Simulation summary

formula	symmetry	system	method	remark	result
Al2 Mn1 Ti1	P4/mmm	-	PET-OMat-S (machine-learned potential)	without LO-TO splitting	highest optical phonon frequency at Γ 320 cm⁻¹
Bi2 Cu2 La1 O4 S2	C2/m	S-site Cl, 1 in every 8 substituted	r2SCAN+D3(BJ)-ATM	-	energy of substitution -1.1 eV
Ag2 Hg1 O4	I41/a	Ag-site Cd, 1 in every 8 substituted	OFR2	-	total magnetic moment per cell 0.999 μB; largest atomic spin magnetic moment 0.169 μB
Ag3 Al4 Ba2 Zn1	P-4m2	neutral Al vacancy defect (site 1 of 3), supercell size: 30 atoms, reference: pure elements	DFT-PBEsol	-	E_form 1.0 eV